Calculated properties

Calculations on C4H8N3O4As [P1] with PBEsol+D3(BJ) (remark: doubtful) yield a hole effective mass mh* harmonically averaged over directions of 5.105 m_0.